Simulation summary

formula & symmetry & case & functional & remark & result \\
\hline
La$_{3}$IrNi$_{2}$Pb$_{3}$ & P$\bar{6}$2m, no. 189 & (0001) biaxial strain, ε = -1.5% & r2SCAN-L & - & density of states N(E) averaged over approximately E$_{F}$ ± 0.2 eV 0.493 states/eV per atom \\
KAuS2O8 & P-1 & - & HSE06 & doubtful: two programs disagree under PBEsol & b 5.227 Å; unit cell dimension c 8.976 Å; ⟨d$_{NN}$⟩ (K site, 12-fold coordination) 3.129 Å \\
TaWN$_{2}$ & P$\bar{3}$m1, no. 164 & - & r2SCAN & - & computed energy gap 0.00 eV \\
CaAgTeCl & R-3m & - & rev-vdW-DF2 & - & hole conductivity effective mass (directional harmonic mean) 0.508 mₑ \\